{"formula": "gaseous PF2Br", "case": "name: bromodifluorophosphine", "xc": "G0W0@ωB97X-D3(BJ)//ωB97X-D3(BJ)", "remark": "not checked against measurements", "binding energy of occupied level 9 (counted from the highest, with levels of like energy grouped) [eV]": 21.7, "binding energy of occupied level 10 (counted from the highest, with levels of like energy grouped) [eV]": 25.5, "binding energy of occupied level 11 (counted from the highest, with levels of like energy grouped) [eV]": 38.2, "binding energy of occupied level 12 (counted from the highest, with levels of like energy grouped) [eV]": 39.1}
{"formula": "hexagonal La2O3", "sg": "P-3m1", "case": "defect pair of a Ge substitutional on La and a Ge substitutional on La (GeLa–GeLa), charge 0, atom: Ge with 3 O at 1.91 to 2.07 Å, part of the defect", "xc": "HSE06 ΔSCF on r²SCAN geometries", "remark": "such values missed their lab check", "core-level Ge 2p binding-energy shift (relative to Ge on La's site at charge +1) [eV]": -1.27}
{"formula": "monoclinic ZrO2", "sg": "P2_1/c", "case": "C at an interstitial site (C_i), spin state with total moment 0 μB for defect charge +4 and 1 μB for defect charge +3, metastable form of the defect at charge +3", "xc": "DFT (r2SCAN)", "remark": "one charge is never the lowest (negative U); this method missed its lab check", "transition level above valence band (+4/+3) [eV]": 2.31, "transition level below conduction band (+4/+3) [eV]": 1.84}
{"formula": "zinc-blende CdTe", "sg": "F-43m", "case": "F substitutional on Te (FTe), global-minimum configuration found for each charge state", "xc": "DFT (r2SCAN)", "remark": "not checked against measurements", "lowest principal value of the elastic dipole (positive if it expands the crystal) (charge -1, Fermi level at the valence band top) [eV]": -11.8, "middle principal value of the elastic dipole (positive if it expands the crystal) (charge -1, Fermi level at the valence band top) [eV]": -10.0, "highest principal value of the elastic dipole (positive if it expands the crystal) (charge -1, Fermi level at the valence band top) [eV]": -6.9}
{"formula": "polar o-phase (Pca21) Hf0.5Zr0.5O2 (100) film with 6 layers of metal ions and vacuum on both sides", "case": "polar c axis, Hf/Zr ordered in alternate planes, 1 × 2 lateral cell, clean slab, 2 substitutional Dy at Hf sites with 1 vacant O site per 51 Å² cell, dopants in the middle of the slab", "xc": "one-shot HSE06 on r²SCAN+rVV10 orbitals and geometries", "remark": "not checked against measurements; the doped film is only metastable; includes a rearrangement of a face", "solution energy (taking up bixbyite Dy2O3 and giving off monoclinic HfO2) [eV per Dy]": 0.563}
{"formula": "a-In-Zn-O (cation ratio In:Zn = 2:1)", "case": "O atom (bonded to 2 In and 2 Zn; to 1 In and 3 Zn without the defect; 3.99 Å from the defect) at interstitial H (charge +1; as a hydroxyl; nearest metals In at 2.6 Å, In at 2.6 Å, In at 2.9 Å, In at 3.4 Å and In at 3.5 Å)", "xc": "HSE06 on r²SCAN geometries", "remark": "such values missed their lab check; a learned potential made the glass", "quadrupole coupling C_Q of ¹⁷O [MHz]": 1.99}
{"formula": "MoSi2", "sg": "I4/mmm", "case": "Ga interstitial migration", "xc": "RPBE on r²SCAN geometries", "remark": "not checked against measurements; may not be converged with the cell's size", "solution energy at the highest saddle (against bulk Ga) [eV]": 5.83}
{"formula": "a-Ga-Zn-O (cation ratio Ga:Zn = 5:1)", "case": "O atom (bonded to 3 Ga at 1.81 to 1.98 Å), defect-free, melt-quenched sample 5", "xc": "HSE06 on r²SCAN geometries", "remark": "such values missed their lab check; a learned potential made the glass", "quadrupole coupling C_Q of ¹⁷O [MHz]": 6.03}